Calculated properties

r2SCAN+rVV10 run on BiMg2Se3F in #11 finished: crystallographic density Dx = 4.88 g/cm3, formation energy with respect to competing phases = 116 meV per atom, cohesive energy of the solid = 3.67 eV atom⁻¹
DFT (r2SCAN) run on YPtGe in Pnma finished: crystallographic density Dx = 10.19 g/cm3, formation energy with respect to competing phases = -82 meV per atom, cohesive energy of the solid = 5.79 eV atom⁻¹, total DOS at the Fermi energy = 0.39 per eV per atom
DFT (r2SCAN) run on Ta2Au2Ge in #83 finished: crystallographic density Dx = 15.85 g/cm3, formation energy with respect to competing phases = 73 meV per atom, cohesive energy of the solid = 5.50 eV atom⁻¹, total DOS at the Fermi energy = 0.49 per eV per atom
r2SCAN+U run on Sr2CrTcO6 in R-3 finished: crystallographic density Dx = 5.90 g/cm3, formation energy with respect to competing phases = -44 meV per atom, total DOS at the Fermi energy = 0.29 per eV per atom